First-principles data

(0 0 1)-oriented GeSi2 surface (C2/m), hydrogen-terminated film, 11.5 Å thick / vdW-DF-cx / EA: 3.6 eV
Cd6S3Te2Se (P31m) / DFT (PBE) / cell volume per atom: 30 A^3/atom
(11-20)-oriented BiAgAsI surface (P3m1), 8.5 Å thick / PET-OMat-S (machine-learned potential) / E_surf: 0.2 J m-2
Na2H6SeSO10 (P1) / MACE-MPA-0 (machine-learned potential) / cell volume per atom: 12 A^3/atom
(1 1 0)-oriented Al2CoRh surface (P4/mmm), 8.3 Å thick / WC / net magnetization: 0.1 μ_B/atom
(1 1 0)-oriented zinc-blende CuCl surface, 9.4 Å thick / DFT (PBEsol) / avg. NN distance r_NN: 2.256 Å / film thickness (nucleus to nucleus): 7.923 Å / shortest interatomic contact: 2.226 Å
Rh2O3 (R-3c), (0001) surface, 6.9 Å film / DFT (PBEsol) / avg. NN distance r_NN: 1.962 Å / film thickness (nucleus to nucleus): 5.643 Å / shortest interatomic contact: 1.909 Å
Be2B, thin (111)-oriented layer, t ≈ 11 Å, outermost Be atoms replaced with Mn / DFT (r2SCAN) / WF: 3.6 eV
Ga3InS4 (P3m1), neutral V(Ga) center (site 2 of 3), supercell size: 32 atoms / DFT (r2SCAN) / computed largest E_g near the Fermi energy: 1.029 eV / computed E_LUMO − E_HOMO: 0.000 eV
(1 0 0)-oriented FeCeSi surface (P4/nmm), 4.0 Å thick / DFT (PBEsol) / EA: 3.1 eV
Ga2InN3 (P3m1), P(N) center (site 2 of 6), 1/18 substitution / DFT (PBE) / lattice parameter a: 3.375 Å / length of lattice vector c: 16.57 Å / ⟨d_NN⟩ (dopant site, 4-fold coordination): 2.284 Å / volume change per atom: 3.426 %
TiTaNbC3 (Imm2) / DFT (PBE) / formation enthalpy: -0.8 eV atom⁻¹
BiSbS3 (R3m), sheet, 3 layers / DFT (LDA) (remark: doubtful) / EA: 5.6 eV
(11-20)-oriented PbCd surface (P-6m2), 6.8 Å thick / DFT (PBE) / computed band gap E_g: 0.0 eV
Pt3Cs2S4 (Fmmm) / DFT (PBE) (remark: doubtful) / electron band mass: 1.16 m₀
(0 1 0)-oriented orthorhombic NiTiSi surface (Pnma), 7.3 Å thick / DFT (LDA) (remark: doubtful: it includes the strain energy of another functional's geometry) / E_surf: 3.0 J m-2